Simulation summary

HSE06 gives a V(As)^0 center in Ag1 As1 Ni2 O6 (R3, #146) (40-atom cell, from the pure elements) (remark: doubtful) an E_f of 9.7 eV.
HSE06 gives S substituting for Te (12-fold site) in Pd20Te7 (R-3) (1 in 14) a DOS near E_F (about ±0.4 eV) of 0.331 states/eV per atom.
LDA predicts that a Ti(Ca) center in Bi1 Ca1 Pd6 (P4/mmm, #123) (1 in 4) (remark: doubtful: it includes the strain energy of another functional's geometry) has an energy of substitution of -0.7 eV.
HSE06 gives Cd4 Mg1 S2 Se4 Zn1 (Cm, #8) a theoretical density of 4.842 g/cm^3, a mean nearest-neighbour distance of 2.517 Å, a unit-cell parameter a of 21.92 Å, a cell parameter along the b axis of 4.196 Å, a cell length c of 6.855 Å and an angle between the a and c axes of the conventional cell of 90.17 °.
rVV10 gives a V(S)^0 center (next to 3 Nb) in Nb2 Pt1 S4 Se2 (C2/m, #12) (27-atom cell, from the pure elements) an E_f of 2.0 eV.
PBEsol gives Co2 La3 Lu1 Sn5 (Cm, #8) an E_f of -0.6 eV per atom.
PET-OMAD-S (machine-learned potential) predicts that Ga8 Ta1 Te7 (Pm, #6) (middle pair) (remark: doubtful: it includes the strain energy of another functional's geometry) has a pair interaction energy E_int (negative values indicate attraction) of -1.375 eV.
AM05 gives Mo2VO6 (P42/mnm) a theoretical electronic band gap of 0.0 eV.
TASK gives a Mg(V) center in shcherbinaite (vanadia) (25% Mg) (remark: doubtful: the cells may differ in a second way, such as a distortion that only some of them made, so their differences needn't come from the stated change) a net spin magnetisation per cell of 1 Bohr magnetons and a largest atomic spin magnetic moment of 0.467 Bohr magnetons.
HSE06 predicts that a C(N) center (site 1 of 4) in Al2 As1 In1 N2 (Cm, #8) (1 in 12) has a DOS near E_F (about ±0.4 eV) of 0.045 states/eV per atom.
HSE06+D3(BJ) predicts that a 2D sheet of Bi2 Po3 (R-3m, #166) (2 layers) has an E_vac − E_VBM of 4.9 eV.
HSEsol predicts that the (100) surface of LaAuO3 (P21/m) (15.3 Å film) has an E_vac − E_VBM of 5.3 eV.
SCAN+rVV10 predicts that Cu4 Rh3(110) surface (I4/mmm, #139) (9.4 Å film) has a DOS near E_F (about ±0.2 eV) of 1.242 states/eV per atom.
PBEsol predicts that a Mn(Fe) center (site 2 of 5) in B4 Co1 Fe7 (Amm2, #38) (1 in 21) has a DOS near E_F (about ±0.4 eV) of 0.883 states/eV per atom, a spin polarisation of the electronic states near the Fermi level of -5.38 %, a net spin magnetisation per cell of 35.1 Bohr magnetons and a largest atomic spin magnetic moment of 1.878 Bohr magnetons.
r2SCAN predicts that Ag1 Cr1 Te2(11-20) surface (R-3m, #166) (7.9 Å film) has a conduction band minimum below the vacuum level of 5.0 eV.
N12 predicts that a N(O) center (4-fold site) in O4 Ti3 (I4/mmm, #139) (1 in 20) has a DOS near E_F (about ±0.4 eV) of 0.375 states/eV per atom.